| formula | space group | experiment | functional | remark | ΔHf [eV per atom] |
|---|---|---|---|---|---|
| CaF2-type iron disilicide | - | FeSi2 (Cmce): formation enthalpy = -18.6 kcal/mol (298 K) | OFR2 | - | -0.2 |
| AuAgSn | F-43m | - | DFT-LDA | - | -0.1 |
| Mg2ScAg | P4mm | - | DFT-LDA | - | -0.2 |
| ScAs3Se6 | R3m | - | PET-OMAD-S+D3(BJ) (machine-learned potential) | - | -0.5 |
| In5AlN6 | Cmmm | - | r2SCAN+D3(BJ)-ATM | - | -0.1 |
| MgMn3SeSTe2 | Pm, monoclinic | - | DFT (PBEsol) | not the ground state | -0.3 |
| CoMn | Pm-3m, cubic | - | HSE06 hybrid DFT | doubtful | 0.0 |
| KLi2Bi | Pmmn, orthorhombic | - | PBEsol+D3 | - | -0.5 |
| Ta2V3Cu | R-3m, rhombohedral | - | r2SCAN meta-GGA | - | 0.0 |
| Ca2PI | R3m, rhombohedral | - | DFT (PBEsol) | - | -1.5 |
| ordered Sc2S0.5Se2.5 | C2/m, monoclinic | - | HSE06 hybrid DFT | - | -1.9 |
| Pb2SiC3 | P3m1, trigonal | - | PET-MAD-S 1.6 (machine-learned potential) | - | 1.2 |
| Sn2TeSe5S | Cm | - | r2SCAN+D3(BJ) | - | -0.3 |
| YScGa2O4Se2 | I4mm | - | r2SCAN meta-GGA | - | -2.4 |
| ordered In0.8Al0.2N | R3m, rhombohedral | - | DFT (PBEsol) | - | -0.2 |
| ReMo2S5Te | Cm | - | BEEF-vdW | - | -0.6 |